DFT results

An In atom (bonded to 5 O; 3.71 Å from the defect) at interstitial H (charge -1; as a hydroxyl; nearest metals Zn at 2.5 Å, In at 2.6 Å, In at 2.6 Å, Ga at 2.7 Å and Zn at 2.9 Å) in amorphous In-Ga-Zn oxide (In:Ga:Zn = 5:1:6) was studied in LAK on r2SCAN geometries (remark: such values missed their lab check, which had only other elements; a learned potential made the glass; it may ionize in a larger cell; metals trap two of the electrons, and in HSE06 such forms are almost never as stable as charge +1; the sign means little, as η is near 1), where its ¹¹⁵In quadrupole coupling C_Q (eQV_zz/h) equals -155 MHz.